Computed values

- cubic Mn7O8 (space group Fm-3m): r²SCAN+U average volume per atom 11.3 Å3/atom
- orthorhombic K2NaScAs2 (space group Ibam): HSEsol average volume per atom 28.7 Å3/atom
- rhombohedral NaScS2 (space group R-3m): r2SCAN average volume per atom 20.1 Å3/atom
- rhombohedral Tm3ScO6 (space group R3): r2SCAN average volume per atom 13.2 Å3/atom